Simulation summary

* La2NiCrO6 (P-1): r2SCAN+U formation energy -2.85 eV/atom
* CaF4S2Y2 (I4/mmm): r2SCAN formation energy -3.65 eV/atom
* LiNbO3-type LiO3U: r2SCAN+U formation energy -3.17 eV/atom; vs observed: formation enthalpy -1522.3 kJ/mol (298.15 K)
* Fe5Na3O9 (P1): r2SCAN+U formation energy -1.69 eV/atom
* AsNaO5Sn (C2/c): PBE formation energy -1.55 eV/atom
* Fe2GeO5 (C2/c): r2SCAN+U formation energy -1.76 eV/atom
* CaP2Zn2 (P-3m1): r2SCAN formation energy -0.85 eV/atom
* FeNaSe2 (Pmc21): r2SCAN formation energy -0.74 eV/atom